Calculated properties

Formula	Case	Method	Remark	in-plane IR intensity per cell (x + y) [km/mol]
α-cristobalite SiO2(101) with 4.9 single silanols per nm²	band of the O-H stretch of OH bonded to Hf (the highest in wavenumber of 3 such; one mode per cell) at the reacting site before the step Hf-O-H* + Hf(NMe2)4 → Hf-O-Hf(NMe2)3* + HNMe2 (earlier: HfCl4 binds at O-H and loses Cl as HCl, then H2O replaces the grafted group's Cl with OH, releasing HCl (three times)), 1.6 nm² cell	PBEsol	not checked against measurements; rough, from few k-points	76